First-principles data

r2SCAN+rVV10 run on Cu1 Lu1 Pb1 S3 (P2₁/m) finished: computed E_g = 1.54 eV
r2SCAN+U+rVV10 run on CoMn₂O₄ (cobalt manganite) (Imma) finished: crystallographic density D_x = 5.17 g cm⁻³, energy above the lowest-energy combination of other phases = 42 meV atom⁻¹
PBEsol run on Cu2 O5 Sr2 (Pmma) finished: volume per atom = 12.3 Å^3/atom
HSE06 run on B2 K2 O6 Ti1 (R3̄m) finished: computed E_g = 3.61 eV